Computed values

When Mo3Ru3AgAl (#25) is calculated with PBEsol, the average volume per atom is 14.7 A^3/atom.